Simulation summary

the Se + Sb system (two neutral atoms in free space) (lowest electronic state found, relative to the separate atoms) was studied in scalar-relativistic CCSD(T) (remark: not checked against measurements), where its E_int at R = 1.3 Å equals 55.75 eV, its E_int at R = 1.4 Å equals 36.43 eV, its E_int at R = 1.5 Å equals 23.16 eV, its E_int at R = 1.6 Å equals 14.00 eV, its E_int at R = 1.8 Å equals 3.494 eV and its E_int at R = 2 Å equals -1.053 eV.